Simulation summary

| formula | symmetry | system | theory | remark | result |
|---|---|---|---|---|---|
| B2 CoAl | - | shear strain of +1.5% between the [001] and [110] directions | LDA | - | N(E) within ~0.2 eV of E_F 0.464 states/eV per atom; average Fermi velocity 3.216 10⁵ m/s; E_strain 1.252 meV atom⁻¹; shear stress τ 2.446 GPa |
| Ni1 Ta3 | Pm-3n | - | r²SCAN | - | N(E) within ~0.2 eV of E_F 0.925 states/eV per atom |
| La1 Sn1 Zn1 | I4/mmm | in the MgLaSn lattice | HSE06 | doubtful: the average over energy may be far from the value at the Fermi level itself, and can even change the other way | N(E) within ~0.2 eV of E_F 0.325 states/eV per atom |
| Ba2 Ca1 Nb1 O6 | C2/m | - | HSE06 | - | N(E) within ~0.2 eV of E_F 0.720 states/eV per atom |
| Al1 Au1 | P-6m2 | - | r²SCAN | - | N(E) within ~0.2 eV of E_F 0.280 states/eV per atom; average Fermi velocity 11.73 10⁵ m/s |
| Al1 As1 N2 Zr4 | P-6m2 | in the Ti4AlAsN2 lattice | HSE06 | - | N(E) within ~0.2 eV of E_F 0.248 states/eV per atom |
| N1 Ni1 S1 Y1 | R-3m | - | r2SCAN+D3(BJ) | - | N(E) within ~0.2 eV of E_F 0.524 states/eV per atom |
| In2 Rh2 Sn1 | P-3m1 | +3% (0001) biaxial strain, out-of-plane dimension fixed | r²SCAN | - | N(E) within ~0.2 eV of E_F 0.466 states/eV per atom; E_strain 30.66 meV atom⁻¹; mean in-plane stress σ_∥ (positive = tensile) 7.836 GPa |